P (phosphorus) (space group No. 64) / PBE+D3(BJ) / longest distance from P to its first shell of neighbours: 2.252 Å
Ga2PAs (space group Cm), -2% biaxial strain in the (100) plane / r²SCAN / longest distance from P to its first shell of neighbours: 2.361 Å / strain normal to the (100) plane: 1.137 %
MnCoP (space group Pnma), -0.5% biaxial strain in the (100) plane / GGA-PBEsol / longest distance from P to its first shell of neighbours: 2.480 Å / strain normal to the (100) plane: 0.490 %
In3GaP2As2 (space group No. 8), +1.5% (001) biaxial strain / GGA-PBEsol / longest distance from P to its first shell of neighbours: 2.576 Å / strain normal to the (001) plane: -1.310 %
GaAlPSb (space group No. 24) / GGA-PBE / longest distance from P to its first shell of neighbours: 2.460 Å
Ga4PAs3 (space group Amm2), +3% biaxial strain in the (001) plane / r²SCAN / longest distance from P to its first shell of neighbours: 2.433 Å / strain normal to the (001) plane: -2.607 %
TaNbAsP (space group No. 25), -1.6% uniaxial strain parallel to [010] / GGA-PBEsol / longest distance from P to its first shell of neighbours: 2.540 Å / mean transverse strain: 0.600 %
CuInPCl (space group No. 24) / GGA-PBEsol / longest distance from P to its first shell of neighbours: 2.469 Å